Calculated properties

When a substitutional Sn impurity at the In site (SnIn) in Mg2CuInSe4 (Cm, monoclinic) (1 in 6) is calculated with r2SCAN+D3(BJ) (remark: doubtful: the moment doesn't fit the electron count, so bands are partly filled on this k-mesh), the total spin magnetic moment of the cell is 0.706 Bohr magnetons and the maximum spin magnetic moment on a single atom is 0.107 Bohr magnetons.
We ran r2SCAN+D4 on the neutral Cs vacancy (VCs) in vacancy-ordered double perovskite Cs2TeBr6 (36-atom cell) (remark: doubtful: the moment doesn't fit the electron count, so bands are partly filled on this k-mesh) and found that its total spin magnetic moment of the cell is 0.826 Bohr magnetons and its maximum spin magnetic moment on a single atom is 0.029 Bohr magnetons.
We ran r²SCAN on a substitutional Zn impurity at the Au site (ZnAu) in Ba5Au2O8 (I4/mmm, tetragonal) (1 in 4) and found that its total spin magnetic moment of the cell is 1 Bohr magnetons and its maximum spin magnetic moment on a single atom is 0.186 Bohr magnetons.
We ran PBEsol on the neutral O vacancy (VO) (site 2 of 3) in KTaO3 (C2/m, monoclinic) (30-atom cell) and found that its total spin magnetic moment of the cell is 2 Bohr magnetons.
When a substitutional Pt impurity at the Ni site (PtNi) in NiZrGeAs (P4/nmm, tetragonal) (1 in 8) is calculated with r2SCAN+rVV10 (remark: doubtful), the total spin magnetic moment of the cell is 3.146 Bohr magnetons.
When Mn substituting for Fe in AgFeS2O8 (C2/m) (1 in 4) is calculated with r²SCAN (remark: not the ground state), the total spin magnetic moment of the cell is 19 Bohr magnetons and the maximum spin magnetic moment on a single atom is 4.076 Bohr magnetons.
When a substitutional P impurity at the Se site (PSe) (site 5 of 6) in ordered Mg0.5Cd0.5Se (P3m1, trigonal) (1 in 24) is calculated with M05, the total spin magnetic moment of the cell is 1 Bohr magnetons and the maximum spin magnetic moment on a single atom is 0.287 Bohr magnetons.
When Zr substituting for Cu in Cu2ZnSnS4 (I-42m) (1 in 10) is calculated with r²SCAN (remark: doubtful: the moment doesn't fit the electron count, so bands are partly filled on this k-mesh), the total spin magnetic moment of the cell is 0.869 Bohr magnetons and the maximum spin magnetic moment on a single atom is 0.208 Bohr magnetons.